Simulation summary

## OH-terminated α-cristobalite SiO2(101) bearing 4.9 single Si–OH groups per square nanometer, surface O atom (bonded to H and Si, and to Al of the adsorbate; donating an H bond to O; 0.1 Å below the adsorbate-free surface's top heavy atom) beside intact adsorbed AlMe2Cl, coverage = 0.61/nm2
r2SCAN ΔSCF on r2SCAN+rVV10 geometries results
remark: its lab check passed, but had no case like this
O 1s binding energy (referenced to the vacuum level of the adsorbate-free surface, calibrated to one measured line): 539.62 eV
O 1s chemical shift referenced to the substrate's own O 1s line: 1.65 eV
O 1s BE shift from the substrate line (initial-state part only): 1.44 eV
final-state relaxation term in BE(O 1s) − BE(substrate O 1s): 0.21 eV